At the DFT (r2SCAN) level, monoclinic GdY2Sc3O12 (Cm) shows an energy of formation of -3.13 eV/atom.